## cubic diamond (carbon), Pd substitutional, charge q = -2, electron spin 1, symmetry ≈ C_3v
r²SCAN on HSE06 geometries results
net spin on all the C atoms: 1.41 electrons
net spin on all the Pd atoms: 0.59 electrons

## 4H-silicon carbide, pair made of Sc on the Si site and Cl on the C site, 4H structure, defect charge +1, electron spin 1/2, C and Si lattice sites both quasicubic, nearly Cs-symmetric
DD-PBE0 on HSE06 geometries results
net spin on all the C atoms: 0.25 electrons
net spin on all the Cl atoms: 0.02 electrons
net spin on all the Sc atoms: 0.00 electrons
net spin on all the Si atoms: 0.72 electrons

## monoclinic hafnium dioxide (P21/c), pair made of Nb on the Hf site and C on the O site, defect charge +2, S = 1/2, O position (3 × Hf, d_avg = 2.08 Å), ~C1 point symmetry
hybrid DFT (HSE06) results
net spin on all the C atoms: 0.64 electrons
net spin on all the Hf atoms: 0.03 electrons
net spin on all the Nb atoms: 0.08 electrons
net spin on all the O atoms: 0.25 electrons